First-principles data

- orthorhombic CuGaMgO4 (No. 74): r2SCAN meta-GGA formation energy from the elements -1.83 eV per atom
- monoclinic BaO4SrTi (No. 12): r2SCAN meta-GGA formation energy from the elements -3.27 eV per atom; vs experiment: BaO4SrTi (phase not stated): formation enthalpy = -2276.1 kJ/mol
- orthorhombic Au2HgSiTe4 (No. 23): r2SCAN+rVV10 formation energy from the elements -0.06 eV per atom
- orthorhombic Ca6MgPd2 (No. 71), no spin: r2SCAN meta-GGA formation energy from the elements -0.38 eV per atom
- rhombohedral Cu5Te2 (No. 166): rev-vdW-DF2 formation energy from the elements -0.01 eV per atom
- hexagonal H3Mn7O19V4 (No. 186): r2SCAN+U+rVV10 formation energy from the elements -2.10 eV per atom
- cubic BrCl2Rb (No. 205): r2SCAN meta-GGA formation energy from the elements -1.23 eV per atom; vs experiment: BrCl2Rb (phase not stated): formation enthalpy = -116.2 kcal/mol (298 K)
- BaCaAlRuO6 (P1): r2SCAN meta-GGA formation energy from the elements -2.53 eV per atom